Calculated properties

## ordered PbS0.5Se0.5 (space group Pmm2), uniaxial [010] strain of +1%, laterally clamped
DFT-PBE results
mean distance to the nearest neighbour: 2.975 Å

## Cs2CuAlCl6 (space group Fm-3m), on the lattice of Cs2CuAlBr6
DFT-PBE results
mean distance to the nearest neighbour: 2.746 Å
mean distance from the Cl site to its 2 nearest neighbours: 2.668 Å

## TaVSe5 (space group I4mm), cell parameters taken from TaNbSe5
DFT-PBEsol results
mean distance to the nearest neighbour: 2.401 Å
mean distance from the V site to its 5 nearest neighbours: 2.413 Å

## SnSb2S2Te2, freestanding sheet, +2% equibiaxial in-plane strain
DFT-PBE results
mean distance to the nearest neighbour: 2.912 Å
height between the outermost atoms: 10.11 Å
shortest distance from Sn to its first shell of neighbours: 2.958 Å
longest distance from Sn to its first shell of neighbours: 3.258 Å

## ordered In0.5Ga0.5S, freestanding sheet, -1% equibiaxial in-plane strain
DFT-PBE results
mean distance to the nearest neighbour: 2.453 Å
height between the outermost atoms: 4.984 Å
shortest distance from S to its first shell of neighbours: 2.401 Å
longest distance from S to its first shell of neighbours: 2.505 Å

## SrPbSbI (space group Pmm2), on the lattice of SrPbAsI
PBE+D3(BJ) results
mean distance to the nearest neighbour: 3.001 Å
mean distance from the Sb site to its 4 nearest neighbours: 2.993 Å

## Ca5Si3 (space group I4/mcm), on the lattice of Sr5Si3
DFT-PBE results
mean distance to the nearest neighbour: 3.064 Å
mean distance from the Ca site to its first shell of neighbours: 3.316 Å

## TiVO4, freestanding sheet
DFT-PBEsol results
mean distance to the nearest neighbour: 1.940 Å
height between the outermost atoms: 1.949 Å
lattice constant a: 2.915 Å
lattice constant b: 5.084 Å
mean distance from the O site to its 3 nearest neighbours: 1.948 Å

## Al3PAs2 (space group P3m1), biaxially strained by +1.5% in the (0001) plane, cell otherwise fixed
DFT-PBEsol results
mean distance to the nearest neighbour: 2.435 Å
shortest distance from P to its first shell of neighbours: 2.384 Å
longest distance from P to its first shell of neighbours: 2.436 Å

## Mg4VN4 (space group P-43m), biaxially strained by +2.4% in the (110) plane, cell otherwise fixed
DFT-PBEsol results
mean distance to the nearest neighbour: 2.072 Å
shortest distance from N to its first shell of neighbours: 2.005 Å
longest distance from N to its first shell of neighbours: 2.177 Å

## In4O4TeSe (space group Cmmm), cell parameters taken from Bi4O4TeSe
DFT (r2SCAN) results
mean distance to the nearest neighbour: 2.476 Å
mean distance from the In site to its 4 nearest neighbours: 2.222 Å

## ordered In0.5Al0.5P0.5Sb0.5 (space group P3m1), biaxially strained by -2.4% in the (10-10) plane, cell otherwise fixed
DFT (r2SCAN) results
mean distance to the nearest neighbour: 2.514 Å
shortest distance from Al to its first shell of neighbours: 2.467 Å
longest distance from Al to its first shell of neighbours: 2.607 Å